Simulation summary

- amorphous layers of HfO2 and SiO2 between TiN(001) contacts with 1.7 × 10¹⁴ cm⁻² of additional oxygen, O atom (bonded to 3 Hf at 1.98 to 2.45 Å; 2.7 Å from the defect's centre; 2.6 Å into the amorphous HfO2 from the electrode's outer plane) at a Ti vacancy (in the electrode's outer plane against the amorphous HfO2) in a stack: PBEsol ΔSCF on r²SCAN geometries (remark: atoms' shifts narrowly missed their lab check; one small model of the interface; the stack has a lower, rebuilt form; the oxide's binding energies are probably too high) O 1s BE (vs. E_F, calibrated to one measured line) 530.45 eV
- monoclinic HfO2(010) between TiN(001) electrodes, O atom (bonded to 1 Mg at 1.92 Å, 1 Hf at 1.95 Å and 1 Ti at 1.96 Å; bonded to the added Mg; 2.0 Å into the monoclinic HfO2(010) from the electrode's outer plane) at Mg on Hf's site (3.2 Å into the monoclinic HfO2(010) from the electrode's outer plane) in a stack: LAK ΔSCF on r²SCAN geometries (remark: atoms' shifts narrowly missed their lab check; one small model of the interface; the stack has a lower, rebuilt form; the oxide's binding energies are probably too high) O 1s BE (vs. E_F, calibrated to one measured line) 530.28 eV